First-principles data

Formula  Symmetry  Case  Theory  Remark  Result
CuCl + SiH2Cl2 → Cu(SiH2Cl)Cl2 (gas phase, oxidative addition)  -  -  PW6B95-D3(BJ) on a saddle from the learned potential OrbMol-v2  not checked against measurements; DFT didn't confirm this saddle  singlet TS electronic energy with respect to the isolated reactants 0.7 kJ mol⁻¹
monoclinic hafnium oxide  P21/c  ruthenium substituting for hafnium, net spin 2 μB at charge +2 and 3 μB at charge +1  r²SCAN  -  ΔQ (+2/+1) 3.68 amu^½ Å; largest atomic displacement between the +2 and +1 charge states 0.37 Å
low-density amorphous InGaZnO4 (5.53 g/cm³)  -  O atom (neighbours Ga at 1.81 Å (which has 5 O), Zn at 1.92 Å (4 O), Zn at 1.93 Å (4 O); 3.36 Å from the defect) at an O vacancy (charge 0; the missing O was bonded to 2 In and 1 Ga; nearest metals Ga at 1.2 Å, In at 1.8 Å, In at 2.6 Å, Ga at 3.3 Å and Zn at 3.6 Å)  LAK on r²SCAN geometries  such values missed their lab check; a learned potential made the glass; the sign means little, as η is near 1  ¹⁷O NMR quadrupolar coupling parameter C_Q 3.26 MHz; ηQ 1
chlorine at the Σ11 [1-10](113) symmetrical tilt grain boundary in body-centered cubic molybdenum  -  interstitial, 3.04 solute atoms per nm²  LAK + Landauer transport  the same calculation in r2SCAN missed its lab check on pure metals' clean boundaries; the solute changed the boundary's structure; may not be converged  change in specific resistance relative to the clean grain boundary 0.435 fΩ m²; resistance-area product 1.35 fΩ m²; mean electron reflection probability 61.3 %; area-normalised Landauer conductance, G/A 0.4554 ×10¹⁵ S/m²